Calculated properties

## wurtzite BeO (space group P6_3mc, no. 186)
r²SCAN results
a: 2.694 Å
lattice parameter c: 4.376 Å
measured: a = 2.698, c = 4.377 Å (bromellite (zincite type), 299 K, X-ray diffraction)

## barium hafnium arsenide (BaHfAs2) (space group P6_3/mmc, no. 194), (11-20) face, thickness t = 8.0 Å
HSE06 results
ionization potential: 3.54 eV

## PbSe2 (space group I4/mcm), (100) surface, 9.6 Å film
r²SCAN results
remark: doubtful: the gap is so narrow that the bands may be crossed or inverted
calculated lowest direct bandgap: 0.478 eV

## chromium manganese zinc fluoride (Cr2MnZnF8) (space group C2/m, no. 12), (100) face, thickness t = 10.2 Å
r2SCAN+rVV10 results
remark: not the ground state
calculated bandgap energy: 0.00 eV

## NaCoF3 (space group Pnma)
r2SCAN+rVV10 results
remark: not the ground state; doubtful: it includes the strain energy of another functional's geometry
E_f: -2.56 eV per atom

## hafnium zirconium niobium nitride (Hf2ZrNbN4) (space group P4/mmm, no. 123), neutral vacant nitrogen site (next to 4 Hf and 2 Zr), 32 atoms/cell
r²SCAN results
mean outward NN displacement Δr around the defect: -0.006 Å
maximum change in position of a host atom: 0.050 Å

## ScAlGa2Nb4O16 (space group P1, no. 1)
CAM-B3LYP results
remark: doubtful: it includes the strain energy of another functional's geometry
energy relative to the composition-weighted average of ScGaNb2O8 and AlGaNb2O8 in their P-1 forms: 6.282 meV/atom

## intermetallic Y3Sc2 (space group C2/c, no. 15)
PBEsol results
lowest zone-center optical phonon frequency (negative if imaginary): 67.05 1/cm

## intermetallic MnFe3CoNi (space group P4mm, no. 99)
PBEsol results
remark: doubtful
lowest zone-center optical phonon frequency (negative if imaginary): 120.9 1/cm

## Mn2IrCo2PtAl2 (space group P-4m2), Fe substituting for Co (site 1 of 2), 1 in 8
PET-OMat-S (machine-learned potential) results
substitution energy: 0.38 eV

## manganese iron zinc nitride (MnFe2ZnN) (space group P4/mmm, no. 123), neutral antisite iron on the zinc sublattice, vs. pure elements, 30 atoms/cell
LDA results
remark: doubtful: it includes the strain energy of another functional's geometry
defect formation energy: 0.92 eV

## lithium lanthanum iron oxide (LiLa2FeO6) (space group R-3, no. 148), substitutional bismuth on the lithium site, 1/4 substitution
r²SCAN results
remark: not the ground state; doubtful
substitution energy: 3.41 eV

## calcium cadmium oxide (Ca2CdO3), film with its surfaces parallel to the (001) planes, ~10 Å slab cut parallel to {110} of the cubic parent structure, with Mg occupying the outermost Ca sites
PBEsol results
electron affinity χ: 3.53 eV

## ordered In0.75Ga0.25P (space group R3m, no. 160), substitutional antimony on the phosphorus site (site 4 of 8), 1/24 substitution
SG4 results
remark: doubtful: it includes the strain energy of another functional's geometry
substitution energy: 0.76 eV

## Y6ZnTe3S2 (space group C2/m), P substituting for Te (site 1 of 2), 1 in 9
r2SCAN+SOC results
remark: doubtful: it includes the strain energy of another functional's geometry
substitution energy: -0.31 eV

## Hg2SnGeAs4 (space group I-4), Ga substituting for Hg (site 1 of 2), 1 in 8
r²SCAN results
calculated ε(lowest unoccupied) − ε(highest occupied): 0.000 eV

## intermetallic CaScCu2Ga2 (space group P-3m1, no. 164)
HSE06 results
remark: doubtful: it includes the strain energy of another functional's geometry
E_f: -0.48 eV per atom

## TaMnB4 (space group P6/mmm)
PBEsol+DMFT results
largest persistent d-electron local moment in the paramagnet: 2.067 Bohr magnetons
instantaneous d-shell moment (maximum over sites): 2.660 Bohr magnetons

## BaSrCrNbO6 (space group F-43m, no. 216)
PBEsol results
remark: not the ground state
electron effective mass m*: 0.54 m₀

## strontium rhenium oxide (Sr3ReO6) (space group I4/m, no. 87)
PBEsol results
net magnetization: 0.09 Bohr magnetons per atom

## MnBiS2Br (space group C2/m, no. 12)
HISS results
remark: not the ground state
net magnetization: 1.00 Bohr magnetons per atom

## Si2C (100) (space group I-4m2, no. 119), thickness t = 9.7 Å
MACE-MPA-0 (machine-learned potential) results
surface energy: 1.68 J/m2

## Zn2SiO4-V (space group Imma), Cu substituting for Si, 1 in 4
r2SCAN+rVV10 results
net μ_spin per cell: 3 Bohr magnetons
largest local magnetic moment (spin contribution): 0.939 Bohr magnetons

## iron indium oxide (FeIn2O4) (space group I4_1/amd, no. 141), substitutional antimony on the iron site, 1/4 substitution
HSE06 results
density of states within about 0.4 eV of the Fermi energy: 0.072 states/eV per atom
spin polarisation of the electronic states near the Fermi level: -13.91 %
net μ_spin per cell: 11.92 Bohr magnetons
largest local magnetic moment (spin contribution): 3.492 Bohr magnetons